Simulation summary

Compound & System & Method & Remark & Result \\
\hline
InGaZnO$_4$ quenched into the amorphous state at 3 K ps⁻¹ & In atom (with a share of the trapped electrons; neighbours O at 2.06, 2.20, 2.27 and 2.54 Å; nearest metal In at 2.88 Å; 1.86 Å from the defect) at an O vacancy (charge 0; the missing O was bonded to 3 In; nearest metals In at 1.9 Å, In at 2.0 Å, In at 2.1 Å, Zn at 2.9 Å and Ga at 3.4 Å) & LAK on r2SCAN geometries & such values missed their lab check, which had only other elements; a learned potential made the glass; the sign means little, as η is near 1 & quadrupole coupling C_Q of ¹¹⁵In 306 MHz; field-gradient asymmetry η 0.93 \\
In-Ga-Zn oxide (amorphous, 1:1:4 metal atomic ratio) & In atom (bonded to 5 O; to 6 O without the defect; 2.22 Å from the defect) at an O vacancy (charge +2; the missing O was bonded to 1 In, 1 Ga and 1 Zn; nearest metals In at 2.2 Å, Zn at 2.3 Å, Ga at 2.8 Å, Zn at 3.1 Å and Zn at 3.4 Å) & LAK on r2SCAN geometries & such values missed their lab check, which had only other elements; a learned potential made the glass & quadrupole coupling C_Q of ¹¹⁵In 304 MHz \\
amorphous In-Ga-Zn oxide (In:Ga:Zn = 5:1:6) & In atom (neighbours O at 2.08, 2.13, 2.16 and 2.20 Å; H at 1.85 Å; nearest metal Zn at 2.81 Å; 1.85 Å from the defect) at interstitial H (charge -1; as H on metal; nearest metals In at 1.9 Å, Zn at 1.9 Å, Zn at 3.0 Å, In at 3.1 Å and In at 3.3 Å) & LAK on r2SCAN geometries & such values missed their lab check, which had only other elements; a learned potential made the glass; usually not the lowest form at this charge & quadrupole coupling C_Q of ¹¹⁵In -177 MHz; field-gradient asymmetry η 0.46 \\
In-Ga-Zn oxide (amorphous, 4:1:1 metal atomic ratio) & In atom (bonded to 6 O at 2.06 to 2.33 Å) (the higher in coupling of 2 such), pristine structure from quench run 4 & LAK on r2SCAN geometries & such values missed their lab check, which had only other elements; a learned potential made the glass & quadrupole coupling C_Q of ¹¹⁵In 107 MHz \\
amorphous In-Ga-Zn oxide (In:Ga:Zn = 3:1:1) & In atom (bonded to 6 O at 2.03 to 2.46 Å), defect-free, quenched sample 1 & HSE06 on r2SCAN geometries & such values missed their lab check, which had only other elements; a learned potential made the glass; the sign means little, as η is near 1 & quadrupole coupling C_Q of ¹¹⁵In -317 MHz \\
In-Ga-Zn oxide (amorphous, 3:1:2 metal atomic ratio) & In atom (bonded to 5 O; 2.33 Å from the defect) at an O vacancy (charge +2; the missing O was bonded to 3 In and 1 Zn; nearest metals Zn at 1.9 Å, In at 2.3 Å, In at 2.4 Å, In at 2.6 Å and In at 3.4 Å) & LAK on r2SCAN geometries & such values missed their lab check, which had only other elements; a learned potential made the glass; includes a lasting rearrangement of the glass & quadrupole coupling C_Q of ¹¹⁵In -121 MHz \\
amorphous In-Ga-Zn oxide (In:Ga:Zn = 4:2:3) & In atom (bonded to 5 O; 3.87 Å from the defect) at interstitial H (charge -1; as H on metal; nearest metals Zn at 1.8 Å, In at 1.9 Å, Zn at 3.0 Å, Zn at 3.1 Å and In at 3.2 Å) & HSE06 on r2SCAN geometries & such values missed their lab check, which had only other elements; a learned potential made the glass; usually not the lowest form at this charge & quadrupole coupling C_Q of ¹¹⁵In 187 MHz \\
amorphous In-Zn oxide (In:Zn = 5:1) & In atom (bonded to 5 O and 1 H; to 6 O without the defect; 2.03 Å from the defect) at interstitial H (charge -1; as H on metal; nearest metals In at 1.9 Å, In at 2.0 Å, In at 2.7 Å, In at 2.9 Å and In at 3.4 Å) & DFT (r2SCAN) & such values missed their lab check, which had only other elements; a learned potential made the glass; usually not the lowest form at this charge; includes a lasting rearrangement of the glass & quadrupole coupling C_Q of ¹¹⁵In -162 MHz; field-gradient asymmetry η 0.22 \\
amorphous In-Zn-O with In:Zn = 1:1 & In atom (bonded to 5 O; to 4 O without the defect; 1.88 Å from the defect) at an O vacancy (charge +2; the missing O was bonded to 3 In; nearest metals In at 1.9 Å, In at 2.1 Å, In at 2.6 Å, Zn at 2.9 Å and Zn at 3.3 Å) & LAK on r2SCAN geometries & such values missed their lab check, which had only other elements; a learned potential made the glass & quadrupole coupling C_Q of ¹¹⁵In 354 MHz \\
In-Ga-Zn oxide (amorphous, 5:1:3 metal atomic ratio) & In atom (bonded to 6 O; 2.53 Å from the defect) (the lower in coupling of 2 such) at interstitial H (charge +1; as a hydroxyl; nearest metals In at 2.5 Å, In at 2.5 Å, In at 3.0 Å, In at 3.0 Å and In at 3.0 Å) & DFT (r2SCAN) & such values missed their lab check, which had only other elements; a learned potential made the glass & quadrupole coupling C_Q of ¹¹⁵In -222 MHz; field-gradient asymmetry η 0.50 \\
In-Ga-Zn oxide (amorphous, 2:1:2 metal atomic ratio) & In atom (neighbours O at 2.03, 2.04, 2.07 and 2.08 Å; nearest metal Ga at 3.01 Å; 2.4 Å from the defect) at an O vacancy (charge +2; the missing O was bonded to 2 In and 1 Zn; nearest metals In at 2.3 Å, In at 2.4 Å, Zn at 2.8 Å, In at 2.8 Å and In at 3.1 Å) & DFT (r2SCAN) & such values missed their lab check, which had only other elements; a learned potential made the glass & quadrupole coupling C_Q of ¹¹⁵In -231 MHz; field-gradient asymmetry η 0.50 \\
amorphous In-Ga oxide (In:Ga = 3:1) & In atom (bonded to 6 O at 2.13 to 2.23 Å), defect-free, quenched sample 2 & HSE06 on r2SCAN geometries & such values missed their lab check, which had only other elements; a learned potential made the glass; the sign means little, as η is near 1 & quadrupole coupling C_Q of ¹¹⁵In -77 MHz \\